Relaxed structures from a DFT study of these cases:
- a 2-atom Mn cluster on bare β-Si3N4(0001)
- a single Mn adatom on bare β-Si3N4(0001)
- a 3-atom Mn cluster on bare β-Si3N4(0001)
- a 4-atom Mn cluster on bare β-Si3N4(0001)
- a 5-atom Mn cluster on bare β-Si3N4(0001)
- a 6-atom Mn cluster on bare β-Si3N4(0001)

They can include metastable forms and reference structures, such as a clean host or a free molecule. Learned potentials proposed many of the starting structures, and made any amorphous part.

A slab (H18Mn3N60Si45, net moment 5 μB), relaxed in r2SCAN+rVV10 with the first 60 atoms held:
126
Lattice="13.1581 0 0 -6.5791 11.3953 0 0 0 25.8" pbc="T T F"
H 10.907 0.976 2
H 6.859 1.36 2
H 1.971 1.461 2
H 4.328 4.775 2
H 0.28 5.159 2
H 8.55 5.26 2
H -2.251 8.573 2
H 6.859 8.957 2
H 1.971 9.058 2
H 4.547 1.866 2.36
H -0.658 2.726 2.36
H 9.269 3.005 2.36
H -2.032 5.664 2.36
H 5.922 6.525 2.36
H 2.69 6.803 2.36
H 4.547 9.463 2.36
H -0.657 10.323 2.36
H -3.889 10.601 2.36
N 8.772 0 3.197
Si 10.487 0.212 3.197
Si 7.731 1.379 3.197
Si 1.52 2.207 3.197
N -0.204 2.392 3.197
N 4.609 2.426 3.197
N 8.752 2.779 3.197
N 2.193 3.798 3.197
Si 3.908 4.011 3.197
Si 1.152 5.177 3.197
Si 8.099 6.006 3.197
N -1.97 6.225 3.197
N 6.376 6.19 3.197
N 2.173 6.577 3.197
N -4.386 7.597 3.197
Si -2.672 7.809 3.197
Si 7.731 8.975 3.197
Si 1.52 9.804 3.197
N -0.204 9.989 3.197
N 4.609 10.023 3.197
N -4.406 10.375 3.197
N 4.386 0 4.649
N 10.985 1.02 4.649
N 1.97 1.372 4.649
N 6.782 1.406 4.649
Si 5.059 1.591 4.649
Si -1.152 2.42 4.649
Si 9.251 3.586 4.649
N -2.193 3.798 4.649
N 4.406 4.818 4.649
N 0.203 5.205 4.649
N 8.549 5.171 4.649
Si -1.52 5.39 4.649
Si 5.427 6.218 4.649
Si 2.672 7.384 4.649
N 4.386 7.597 4.649
N -2.173 8.617 4.649
N 1.97 8.969 4.649
N 6.782 9.003 4.649
Si 5.059 9.188 4.649
Si -1.152 10.017 4.649
Si -3.908 11.183 4.649
N 8.771 0.019 6.13
Si 10.495 0.204 6.116
Si 7.748 1.419 6.077
Si 1.505 2.207 6.103
N -0.225 2.366 6.101
N 4.654 2.409 6.117
N 8.749 2.829 6.121
N 2.203 3.795 6.13
Si 3.927 3.978 6.075
Si 1.162 5.189 6.075
Si 8.062 5.999 6.078
N -1.926 6.232 6.106
N 6.341 6.159 6.116
N 2.142 6.613 6.105
N 8.756 7.589 6.132
Si -2.672 7.792 6.071
Si 7.737 8.991 6.105
Si 1.507 9.814 6.07
N -0.218 9.942 6.104
N 4.625 10.014 6.1
N -4.403 10.393 6.099
N 1.979 1.349 7.537
N 0.224 5.102 7.546
N -2.294 8.662 7.533
N 2.057 9.046 7.534
N 11.025 0.989 7.585
N 6.83 1.353 7.555
Si 5.106 1.585 7.639
Si -1.176 2.491 7.609
N -2.204 3.846 7.606
N 4.337 4.799 7.554
N 8.576 5.245 7.561
Si -1.499 5.424 7.638
Si 5.4 6.177 7.636
Si 2.636 7.396 7.627
N 4.358 7.547 7.568
Si 5.019 9.109 7.561
N 6.779 9.076 7.555
Si -1.134 9.972 7.63
Si -3.81 11.179 7.558
N -2.128 11.385 7.591
Si 9.239 3.63 7.65
Mn -0.003 0.149 8.043
Si 7.984 1.446 8.8
Si 3.846 3.761 8.804
Si 1.39 5.235 8.775
Si 7.91 6.203 8.802
Si -2.776 7.6 8.769
Si 1.361 9.98 8.771
N -0.161 2.191 8.896
N 4.631 10.011 8.934
N -4.454 10.429 8.946
N 4.607 2.368 9.041
N 8.791 2.809 9.04
N 6.323 6.213 9.036
N -1.947 6.252 9.023
N 2.144 6.626 9.029
N -0.221 9.919 9.031
Si 1.486 2.149 9.136
Si 10.577 0.192 9.187
Si 7.642 9.094 9.152
N 2.195 3.804 9.267
N 8.739 7.635 9.268
N 2.191 11.392 9.263
Mn 5.825 10.398 10.434
Mn 1.859 0.166 10.572

A slab (H18Mn3N60Si45, net moment 5 μB), relaxed in PBEsol with the first 60 atoms held:
126
Lattice="13.1581 0 0 -6.5791 11.3953 0 0 0 25.8" pbc="T T F"
H 10.907 0.976 2
H 6.859 1.36 2
H 1.971 1.461 2
H 4.328 4.775 2
H 0.28 5.159 2
H 8.55 5.26 2
H -2.251 8.573 2
H 6.859 8.957 2
H 1.971 9.058 2
H 4.547 1.866 2.36
H -0.658 2.726 2.36
H 9.269 3.005 2.36
H -2.032 5.664 2.36
H 5.922 6.525 2.36
H 2.69 6.803 2.36
H 4.547 9.463 2.36
H -0.657 10.323 2.36
H -3.889 10.601 2.36
N 8.772 0 3.197
Si 10.487 0.212 3.197
Si 7.731 1.379 3.197
Si 1.52 2.207 3.197
N -0.204 2.392 3.197
N 4.609 2.426 3.197
N 8.752 2.779 3.197
N 2.193 3.798 3.197
Si 3.908 4.011 3.197
Si 1.152 5.177 3.197
Si 8.099 6.006 3.197
N -1.97 6.225 3.197
N 6.376 6.19 3.197
N 2.173 6.577 3.197
N -4.386 7.597 3.197
Si -2.672 7.809 3.197
Si 7.731 8.975 3.197
Si 1.52 9.804 3.197
N -0.204 9.989 3.197
N 4.609 10.023 3.197
N -4.406 10.375 3.197
N 4.386 0 4.649
N 10.985 1.02 4.649
N 1.97 1.372 4.649
N 6.782 1.406 4.649
Si 5.059 1.591 4.649
Si -1.152 2.42 4.649
Si 9.251 3.586 4.649
N -2.193 3.798 4.649
N 4.406 4.818 4.649
N 0.203 5.205 4.649
N 8.549 5.171 4.649
Si -1.52 5.39 4.649
Si 5.427 6.218 4.649
Si 2.672 7.384 4.649
N 4.386 7.597 4.649
N -2.173 8.617 4.649
N 1.97 8.969 4.649
N 6.782 9.003 4.649
Si 5.059 9.188 4.649
Si -1.152 10.017 4.649
Si -3.908 11.183 4.649
N 8.769 0.011 6.139
Si 10.5 0.202 6.111
Si 7.743 1.411 6.084
Si 1.498 2.197 6.112
N -0.224 2.386 6.108
N 4.66 2.415 6.125
N 8.734 2.83 6.124
N 2.201 3.793 6.145
Si 3.927 3.983 6.084
Si 1.16 5.189 6.081
Si 8.064 6.002 6.083
N -1.923 6.231 6.112
N 6.339 6.153 6.125
N 2.147 6.614 6.115
N 8.767 7.591 6.138
Si -2.663 7.795 6.079
Si 7.738 8.993 6.103
Si 1.507 9.807 6.08
N -0.219 9.943 6.112
N 4.626 10.011 6.112
N -4.401 10.394 6.108
N -2.265 8.653 7.549
N 10.948 1.032 7.56
N 1.985 1.383 7.569
N 6.828 1.35 7.572
Si 5.095 1.586 7.649
Si -1.2 2.457 7.57
N 10.941 3.834 7.583
N 4.334 4.804 7.573
N 0.214 5.105 7.551
N 8.574 5.243 7.569
Si -1.514 5.412 7.641
Si 2.651 7.385 7.643
N 4.372 7.569 7.593
N 2.061 9.039 7.553
N 6.798 8.977 7.556
Si 5.056 9.14 7.576
Si -1.134 9.995 7.64
Si -3.853 11.194 7.57
N -2.152 11.394 7.58
Si 9.23 3.621 7.651
Si 5.407 6.188 7.654
Si 7.998 1.453 8.811
Si 3.831 3.746 8.812
Si 1.387 5.205 8.78
Si 7.903 6.194 8.814
Si -2.775 7.592 8.781
Si 1.385 10.009 8.78
N -0.239 2.438 8.984
N -1.97 6.221 9.05
N 2.178 6.584 9.05
N -0.206 9.991 9.048
N 4.615 9.987 9.014
N -4.296 10.346 9.003
Si 10.61 0.231 9.089
Si 1.432 2.134 9.062
N 4.597 2.348 9.078
N 8.794 2.829 9.078
N 6.312 6.213 9.081
Si 7.696 9.083 9.059
N 8.823 0.017 9.305
N 2.175 3.759 9.304
N 8.736 7.626 9.308
Mn 5.938 10.291 10.27
Mn 1.768 0.021 10.45
Mn -0.618 1.185 10.352

A slab (H18Mn3N60Si45, net moment 5 μB), relaxed in rev-vdW-DF2 with the first 60 atoms held:
126
Lattice="13.1581 0 0 -6.5791 11.3953 0 0 0 25.8" pbc="T T F"
H 10.907 0.976 2
H 6.859 1.36 2
H 1.971 1.461 2
H 4.328 4.775 2
H 0.28 5.159 2
H 8.55 5.26 2
H -2.251 8.573 2
H 6.859 8.957 2
H 1.971 9.058 2
H 4.547 1.866 2.36
H -0.658 2.726 2.36
H 9.269 3.005 2.36
H -2.032 5.664 2.36
H 5.922 6.525 2.36
H 2.69 6.803 2.36
H 4.547 9.463 2.36
H -0.657 10.323 2.36
H -3.889 10.601 2.36
N 8.772 0 3.197
Si 10.487 0.212 3.197
Si 7.731 1.379 3.197
Si 1.52 2.207 3.197
N -0.204 2.392 3.197
N 4.609 2.426 3.197
N 8.752 2.779 3.197
N 2.193 3.798 3.197
Si 3.908 4.011 3.197
Si 1.152 5.177 3.197
Si 8.099 6.006 3.197
N -1.97 6.225 3.197
N 6.376 6.19 3.197
N 2.173 6.577 3.197
N -4.386 7.597 3.197
Si -2.672 7.809 3.197
Si 7.731 8.975 3.197
Si 1.52 9.804 3.197
N -0.204 9.989 3.197
N 4.609 10.023 3.197
N -4.406 10.375 3.197
N 4.386 0 4.649
N 10.985 1.02 4.649
N 1.97 1.372 4.649
N 6.782 1.406 4.649
Si 5.059 1.591 4.649
Si -1.152 2.42 4.649
Si 9.251 3.586 4.649
N -2.193 3.798 4.649
N 4.406 4.818 4.649
N 0.203 5.205 4.649
N 8.549 5.171 4.649
Si -1.52 5.39 4.649
Si 5.427 6.218 4.649
Si 2.672 7.384 4.649
N 4.386 7.597 4.649
N -2.173 8.617 4.649
N 1.97 8.969 4.649
N 6.782 9.003 4.649
Si 5.059 9.188 4.649
Si -1.152 10.017 4.649
Si -3.908 11.183 4.649
N 8.77 0.011 6.137
Si 10.502 0.201 6.116
Si 7.743 1.412 6.09
Si 1.498 2.197 6.117
N -0.226 2.385 6.115
N 4.66 2.413 6.131
N 8.735 2.832 6.13
N 2.2 3.793 6.143
Si 3.928 3.983 6.09
Si 1.16 5.191 6.087
Si 8.065 6.002 6.089
N -1.923 6.227 6.12
N 6.338 6.153 6.13
N 2.149 6.617 6.122
N 8.767 7.592 6.137
Si -2.662 7.794 6.085
Si 7.737 8.995 6.108
Si 1.505 9.807 6.085
N -0.223 9.944 6.12
N 4.627 10.009 6.118
N -4.402 10.397 6.114
N 10.95 1.022 7.575
N 1.982 1.389 7.581
N 6.831 1.352 7.583
Si -1.196 2.447 7.586
N 10.944 3.829 7.596
N 4.336 4.8 7.583
N 0.223 5.109 7.564
N 8.572 5.245 7.58
N 4.372 7.57 7.599
N -2.267 8.645 7.563
N 2.053 9.044 7.565
N 6.801 8.98 7.568
Si 5.059 9.143 7.589
Si -3.861 11.197 7.584
N -2.156 11.393 7.592
Si 5.098 1.585 7.66
Si 9.23 3.624 7.662
Si -1.506 5.408 7.653
Si 5.406 6.186 7.663
Si 2.649 7.393 7.653
Si -1.14 9.99 7.651
Si 7.981 1.459 8.844
Si 3.847 3.759 8.846
Si 1.377 5.22 8.815
Si 7.907 6.178 8.846
Si -2.759 7.596 8.815
Si 1.38 9.992 8.815
N -0.238 2.428 9.008
N 4.613 9.978 9.035
N -4.311 10.361 9.025
Si 10.61 0.221 9.109
Si 1.438 2.138 9.083
N 4.6 2.348 9.094
N 8.791 2.833 9.094
N -1.964 6.213 9.068
N 6.311 6.213 9.095
N 2.179 6.598 9.069
Si 7.698 9.085 9.075
N -0.215 9.987 9.067
N 8.814 0.015 9.318
N 2.18 3.77 9.315
N 8.741 7.623 9.32
Mn -0.642 1.185 10.406
Mn 5.919 10.208 10.361
Mn 1.829 0.059 10.516

A slab (H18Mn3N60Si45, net moment 5 μB), relaxed in PBEsol with the first 60 atoms held:
126
Lattice="13.1581 0 0 -6.5791 11.3953 0 0 0 25.8" pbc="T T F"
H 10.907 0.976 2
H 6.859 1.36 2
H 1.971 1.461 2
H 4.328 4.775 2
H 0.28 5.159 2
H 8.55 5.26 2
H -2.251 8.573 2
H 6.859 8.957 2
H 1.971 9.058 2
H 4.547 1.866 2.36
H -0.658 2.726 2.36
H 9.269 3.005 2.36
H -2.032 5.664 2.36
H 5.922 6.525 2.36
H 2.69 6.803 2.36
H 4.547 9.463 2.36
H -0.657 10.323 2.36
H -3.889 10.601 2.36
N 8.772 0 3.197
Si 10.487 0.212 3.197
Si 7.731 1.379 3.197
Si 1.52 2.207 3.197
N -0.204 2.392 3.197
N 4.609 2.426 3.197
N 8.752 2.779 3.197
N 2.193 3.798 3.197
Si 3.908 4.011 3.197
Si 1.152 5.177 3.197
Si 8.099 6.006 3.197
N -1.97 6.225 3.197
N 6.376 6.19 3.197
N 2.173 6.577 3.197
N -4.386 7.597 3.197
Si -2.672 7.809 3.197
Si 7.731 8.975 3.197
Si 1.52 9.804 3.197
N -0.204 9.989 3.197
N 4.609 10.023 3.197
N -4.406 10.375 3.197
N 4.386 0 4.649
N 10.985 1.02 4.649
N 1.97 1.372 4.649
N 6.782 1.406 4.649
Si 5.059 1.591 4.649
Si -1.152 2.42 4.649
Si 9.251 3.586 4.649
N -2.193 3.798 4.649
N 4.406 4.818 4.649
N 0.203 5.205 4.649
N 8.549 5.171 4.649
Si -1.52 5.39 4.649
Si 5.427 6.218 4.649
Si 2.672 7.384 4.649
N 4.386 7.597 4.649
N -2.173 8.617 4.649
N 1.97 8.969 4.649
N 6.782 9.003 4.649
Si 5.059 9.188 4.649
Si -1.152 10.017 4.649
Si -3.908 11.183 4.649
N 8.77 0.029 6.141
Si 10.505 0.209 6.126
Si 7.74 1.424 6.089
Si 1.497 2.208 6.099
N -0.223 2.378 6.109
N 4.649 2.407 6.127
N 8.748 2.834 6.133
N 2.203 3.799 6.137
Si 3.926 3.982 6.08
Si 1.159 5.19 6.082
Si 8.075 5.995 6.087
N -1.921 6.225 6.12
N 6.352 6.152 6.115
N 2.139 6.617 6.115
N 8.764 7.587 6.136
Si -2.67 7.792 6.078
Si 7.723 8.981 6.115
Si 1.509 9.825 6.072
N -0.224 9.95 6.116
N 4.614 10.012 6.101
N -4.411 10.389 6.098
N 2.039 1.414 7.541
N -2.304 8.671 7.547
N 2.057 9.057 7.534
Si -3.859 11.198 7.537
N 10.983 0.995 7.605
N 6.806 1.355 7.573
Si -1.141 2.414 7.626
N -2.168 3.803 7.642
N 4.356 4.82 7.551
N 0.231 5.102 7.568
N 8.607 5.242 7.574
Si 5.425 6.204 7.634
Si 2.644 7.413 7.629
N 4.362 7.555 7.559
N 6.771 8.961 7.554
Si 5.037 9.123 7.554
Si -1.137 9.976 7.645
N -2.163 11.378 7.638
Si 5.075 1.585 7.654
Si 9.264 3.612 7.668
Si -1.503 5.404 7.654
Si 7.982 1.446 8.808
Si 3.88 3.817 8.823
Si 1.397 5.301 8.788
Si 7.923 6.212 8.807
Si -2.785 7.587 8.772
Si 1.361 9.982 8.782
N -0.097 2.18 8.959
N -1.951 6.235 9.049
N 4.529 9.936 8.978
N -4.585 10.495 8.952
Si 10.565 0.183 9.14
Mn 0.353 0.285 9.077
Si 1.617 2.243 9.1
N 4.554 2.365 9.077
N 8.792 2.812 9.075
N 6.328 6.204 9.059
N 2.15 6.693 9.069
N -0.229 9.93 9.061
Si 7.551 9.066 9.159
N 8.769 -0.001 9.296
N 2.228 3.89 9.315
N 8.736 7.658 9.297
Mn 5.772 10.441 10.227
Mn 2.169 0.337 10.508

A slab (H18Mn3N60Si45, net moment 5 μB), relaxed in rev-vdW-DF2 with the first 60 atoms held:
126
Lattice="13.1581 0 0 -6.5791 11.3953 0 0 0 25.8" pbc="T T F"
H 10.907 0.976 2
H 6.859 1.36 2
H 1.971 1.461 2
H 4.328 4.775 2
H 0.28 5.159 2
H 8.55 5.26 2
H -2.251 8.573 2
H 6.859 8.957 2
H 1.971 9.058 2
H 4.547 1.866 2.36
H -0.658 2.726 2.36
H 9.269 3.005 2.36
H -2.032 5.664 2.36
H 5.922 6.525 2.36
H 2.69 6.803 2.36
H 4.547 9.463 2.36
H -0.657 10.323 2.36
H -3.889 10.601 2.36
N 8.772 0 3.197
Si 10.487 0.212 3.197
Si 7.731 1.379 3.197
Si 1.52 2.207 3.197
N -0.204 2.392 3.197
N 4.609 2.426 3.197
N 8.752 2.779 3.197
N 2.193 3.798 3.197
Si 3.908 4.011 3.197
Si 1.152 5.177 3.197
Si 8.099 6.006 3.197
N -1.97 6.225 3.197
N 6.376 6.19 3.197
N 2.173 6.577 3.197
N -4.386 7.597 3.197
Si -2.672 7.809 3.197
Si 7.731 8.975 3.197
Si 1.52 9.804 3.197
N -0.204 9.989 3.197
N 4.609 10.023 3.197
N -4.406 10.375 3.197
N 4.386 0 4.649
N 10.985 1.02 4.649
N 1.97 1.372 4.649
N 6.782 1.406 4.649
Si 5.059 1.591 4.649
Si -1.152 2.42 4.649
Si 9.251 3.586 4.649
N -2.193 3.798 4.649
N 4.406 4.818 4.649
N 0.203 5.205 4.649
N 8.549 5.171 4.649
Si -1.52 5.39 4.649
Si 5.427 6.218 4.649
Si 2.672 7.384 4.649
N 4.386 7.597 4.649
N -2.173 8.617 4.649
N 1.97 8.969 4.649
N 6.782 9.003 4.649
Si 5.059 9.188 4.649
Si -1.152 10.017 4.649
Si -3.908 11.183 4.649
N 8.776 0.026 6.146
Si 10.513 0.206 6.132
Si 7.744 1.421 6.093
Si 1.493 2.198 6.115
N -0.227 2.384 6.109
N 4.649 2.405 6.131
N 8.748 2.834 6.135
N 2.203 3.789 6.149
Si 3.928 3.981 6.088
Si 1.159 5.187 6.089
Si 8.071 5.997 6.091
N -1.922 6.23 6.123
N 6.346 6.154 6.123
N 2.141 6.614 6.119
N 8.759 7.59 6.141
Si -2.671 7.795 6.084
Si 7.723 8.989 6.12
Si 1.512 9.82 6.08
N -0.221 9.947 6.119
N 4.616 10.007 6.11
N -4.4 10.388 6.106
N 2.054 9.053 7.548
N 11.017 0.987 7.617
N 1.977 1.366 7.58
N 6.82 1.362 7.582
Si -1.153 2.455 7.625
N -2.188 3.825 7.629
N 4.352 4.809 7.567
N 0.232 5.109 7.576
N 8.591 5.244 7.582
Si 5.417 6.193 7.647
Si 2.642 7.407 7.64
N 4.362 7.551 7.57
N -2.3 8.667 7.56
N 6.773 9.007 7.572
Si 5.027 9.125 7.581
Si -3.828 11.174 7.56
N -2.141 11.381 7.625
Si 5.092 1.588 7.661
Si 9.249 3.621 7.671
Si -1.499 5.415 7.661
Si -1.129 9.971 7.654
Mn 0.257 0.272 8.696
Si 7.973 1.455 8.844
Si 1.379 5.287 8.825
Si 7.921 6.188 8.844
Si -2.767 7.596 8.809
Si 1.369 9.969 8.816
Si 3.877 3.81 8.853
N -0.129 2.245 8.96
N 4.534 9.936 9.007
N -4.532 10.458 8.973
N 4.562 2.36 9.081
N 8.796 2.82 9.087
N -1.94 6.235 9.067
N 6.322 6.209 9.075
N 2.155 6.674 9.079
N -0.225 9.929 9.075
Si 10.577 0.183 9.174
Si 1.558 2.223 9.186
Si 7.58 9.061 9.18
N 8.771 0.004 9.309
N 2.22 3.869 9.339
N 8.742 7.636 9.314
Mn 5.813 10.457 10.3
Mn 2.068 0.191 10.627

A slab (H18Mn4N60Si45, net moment 18 μB), relaxed in r2SCAN+rVV10 with the first 60 atoms held:
127
Lattice="13.1581 0 0 -6.5791 11.3953 0 0 0 25.8" pbc="T T F"
H 10.907 0.976 2
H 6.859 1.36 2
H 1.971 1.461 2
H 4.328 4.775 2
H 0.28 5.159 2
H 8.55 5.26 2
H -2.251 8.573 2
H 6.859 8.957 2
H 1.971 9.058 2
H 4.547 1.866 2.36
H -0.658 2.726 2.36
H 9.269 3.005 2.36
H -2.032 5.664 2.36
H 5.922 6.525 2.36
H 2.69 6.803 2.36
H 4.547 9.463 2.36
H -0.657 10.323 2.36
H -3.889 10.601 2.36
N 8.772 0 3.197
Si 10.487 0.212 3.197
Si 7.731 1.379 3.197
Si 1.52 2.207 3.197
N -0.204 2.392 3.197
N 4.609 2.426 3.197
N 8.752 2.779 3.197
N 2.193 3.798 3.197
Si 3.908 4.011 3.197
Si 1.152 5.177 3.197
Si 8.099 6.006 3.197
N -1.97 6.225 3.197
N 6.376 6.19 3.197
N 2.173 6.577 3.197
N -4.386 7.597 3.197
Si -2.672 7.809 3.197
Si 7.731 8.975 3.197
Si 1.52 9.804 3.197
N -0.204 9.989 3.197
N 4.609 10.023 3.197
N -4.406 10.375 3.197
N 4.386 0 4.649
N 10.985 1.02 4.649
N 1.97 1.372 4.649
N 6.782 1.406 4.649
Si 5.059 1.591 4.649
Si -1.152 2.42 4.649
Si 9.251 3.586 4.649
N -2.193 3.798 4.649
N 4.406 4.818 4.649
N 0.203 5.205 4.649
N 8.549 5.171 4.649
Si -1.52 5.39 4.649
Si 5.427 6.218 4.649
Si 2.672 7.384 4.649
N 4.386 7.597 4.649
N -2.173 8.617 4.649
N 1.97 8.969 4.649
N 6.782 9.003 4.649
Si 5.059 9.188 4.649
Si -1.152 10.017 4.649
Si -3.908 11.183 4.649
Si 10.496 0.188 6.078
Si 7.735 1.396 6.079
Si 1.482 2.211 6.073
N -0.243 2.366 6.115
N 4.645 2.422 6.104
N 8.728 2.822 6.113
N 2.172 3.801 6.118
Si 3.899 3.974 6.077
Si 1.152 5.201 6.117
Si 8.128 6.026 6.064
N -1.958 6.209 6.107
N 6.402 6.188 6.062
N 2.185 6.602 6.111
N -4.372 7.616 6.127
Si -2.637 7.804 6.116
Si 7.758 9.013 6.068
Si 1.485 9.797 6.113
N -0.232 9.976 6.109
N 4.648 10.003 6.12
N -4.423 10.43 6.119
N 2.196 11.389 6.131
N 6.799 1.32 7.541
N 1.998 1.451 7.545
N 4.357 4.842 7.492
Si 5.446 6.159 7.47
N 6.827 8.932 7.547
N 4.368 0.043 7.592
N 10.918 1.004 7.561
Si -1.175 2.401 7.643
Si 9.226 3.6 7.644
N 10.947 3.789 7.583
N 8.536 5.238 7.569
N 0.242 5.258 7.594
Si -1.515 5.366 7.592
Si 2.687 7.423 7.559
N 4.427 7.58 7.635
N -2.222 8.63 7.569
N 1.969 8.987 7.576
Si 5.11 9.204 7.635
Si -1.199 10.053 7.585
Si -3.918 11.242 7.638
Si 5.062 1.634 7.655
Si 7.958 1.421 8.775
Si 1.356 2.426 8.781
Si 7.897 6.214 8.792
Si -5.187 9.083 8.796
Si 3.842 11.352 8.804
N -0.236 2.414 9.033
N 4.643 2.478 9.026
N 8.738 2.803 9.037
Si 3.943 3.951 8.976
N -2.056 6.189 8.975
N 6.265 6.182 9.021
N 2.386 6.551 9.046
N -0.232 10.05 8.983
N -4.388 10.444 9.05
Si 1.147 5.271 9.125
Si -2.594 7.798 9.09
Si 1.43 9.731 9.111
N 4.637 9.969 9.054
N 2.188 3.832 9.249
N 8.729 7.617 9.284
N 2.192 11.377 9.268
Mn 4.33 6.384 9.694
Mn -0.821 6.215 10.468
Mn 1.488 7.648 10.507
Mn -0.917 9.022 10.484

A slab (H18Mn4N60Si45, net moment 18 μB), relaxed in r2SCAN+rVV10 with the first 60 atoms held:
127
Lattice="13.1581 0 0 -6.5791 11.3953 0 0 0 25.8" pbc="T T F"
H 10.907 0.976 2
H 6.859 1.36 2
H 1.971 1.461 2
H 4.328 4.775 2
H 0.28 5.159 2
H 8.55 5.26 2
H -2.251 8.573 2
H 6.859 8.957 2
H 1.971 9.058 2
H 4.547 1.866 2.36
H -0.658 2.726 2.36
H 9.269 3.005 2.36
H -2.032 5.664 2.36
H 5.922 6.525 2.36
H 2.69 6.803 2.36
H 4.547 9.463 2.36
H -0.657 10.323 2.36
H -3.889 10.601 2.36
N 8.772 0 3.197
Si 10.487 0.212 3.197
Si 7.731 1.379 3.197
Si 1.52 2.207 3.197
N -0.204 2.392 3.197
N 4.609 2.426 3.197
N 8.752 2.779 3.197
N 2.193 3.798 3.197
Si 3.908 4.011 3.197
Si 1.152 5.177 3.197
Si 8.099 6.006 3.197
N -1.97 6.225 3.197
N 6.376 6.19 3.197
N 2.173 6.577 3.197
N -4.386 7.597 3.197
Si -2.672 7.809 3.197
Si 7.731 8.975 3.197
Si 1.52 9.804 3.197
N -0.204 9.989 3.197
N 4.609 10.023 3.197
N -4.406 10.375 3.197
N 4.386 0 4.649
N 10.985 1.02 4.649
N 1.97 1.372 4.649
N 6.782 1.406 4.649
Si 5.059 1.591 4.649
Si -1.152 2.42 4.649
Si 9.251 3.586 4.649
N -2.193 3.798 4.649
N 4.406 4.818 4.649
N 0.203 5.205 4.649
N 8.549 5.171 4.649
Si -1.52 5.39 4.649
Si 5.427 6.218 4.649
Si 2.672 7.384 4.649
N 4.386 7.597 4.649
N -2.173 8.617 4.649
N 1.97 8.969 4.649
N 6.782 9.003 4.649
Si 5.059 9.188 4.649
Si -1.152 10.017 4.649
Si -3.908 11.183 4.649
N 8.755 -0.001 6.136
Si 10.49 0.199 6.073
Si 7.734 1.399 6.109
Si 1.506 2.212 6.073
N -0.215 2.355 6.101
N 4.631 2.414 6.105
N 8.751 2.804 6.105
N 2.2 3.813 6.136
Si 3.923 3.998 6.109
Si 1.171 5.211 6.075
Si 8.079 5.999 6.109
N -1.928 6.207 6.115
N 6.354 6.177 6.105
N 2.168 6.622 6.115
N -4.377 7.583 6.136
Si -2.652 7.776 6.075
Si 7.741 8.985 6.073
Si 1.48 9.804 6.075
N -0.24 9.962 6.115
N 4.648 10.032 6.101
N -4.433 10.405 6.101
N 10.887 1.056 7.533
N 2.051 1.439 7.533
N 6.8 8.901 7.533
Si 4.992 1.506 7.584
N 6.772 1.505 7.571
Si -1.129 2.383 7.63
Si 9.358 3.571 7.583
N -2.123 3.8 7.566
N 4.495 4.778 7.571
N 8.469 5.113 7.571
N 0.261 5.161 7.554
Si -1.463 5.387 7.636
Si 5.387 6.319 7.583
Si 2.645 7.435 7.636
N 4.35 7.657 7.566
N -2.241 8.589 7.554
N 1.979 9.041 7.554
Si 5.079 9.226 7.63
Si -1.183 9.969 7.636
Si -3.951 11.182 7.63
N -2.227 11.334 7.566
Mn 6.579 3.798 7.9
Si 10.394 -0.001 8.773
Si 1.381 2.394 8.773
Si 1.408 5.255 8.804
Si -2.732 7.548 8.804
Si -5.196 9.002 8.773
Si 1.323 9.988 8.804
N -0.203 2.363 9.023
N 4.546 2.377 8.952
N 8.827 2.748 8.952
N -1.957 6.163 9.038
N 6.365 6.27 8.952
N 2.22 6.619 9.038
N -0.264 10.008 9.038
N 4.635 10.038 9.023
N -4.432 10.39 9.023
Si 7.702 1.484 9.159
Si 4.013 3.984 9.159
Si 8.022 5.928 9.159
N 8.75 0.005 9.267
N 2.208 3.815 9.267
N 8.779 7.576 9.267
Mn 5.8 2.48 10.5
Mn 8.11 3.783 10.499
Mn 5.828 5.132 10.499
